Formula  Method  Energy referenced to the fully relaxed bulk binaries [meV per cation]
C-doped Al22Ga22In4N48 under −1% strain  HSE (32% exact exchange)  65
Si-doped Al46Ga2N48 under +1.5% strain  HSE (32% exact exchange)  3
Se in Al48N48 at +1.5% strain  HSE (32% exact exchange)  2
O-doped Al26Ga22N48  HSE (32% exact exchange)  11
Sn-doped Al15Ga33N48 under +2% strain  HSE (32% exact exchange)  12
Se-doped Al18Ga30N48 under +2% strain  HSE (32% exact exchange)  14
O-doped Al46In2N48  HSE (32% exact exchange)  27
Se-doped Al34Ga14N48  HSE (32% exact exchange)  9
Sn in Al26Ga19In3N48  HSE (32% exact exchange)  45
O-doped Al38Ga10N48  HSE (32% exact exchange)  7
S-doped Al41Ga7N48 under −1% strain  HSE (32% exact exchange)  19
Sn-doped Al28Ga20N48  HSE (32% exact exchange)  11
Sn in Al38Ga8In2N48 at −2% strain  HSE (32% exact exchange)  72
Se-doped Al39Ga4In5N48  HSE (32% exact exchange)  61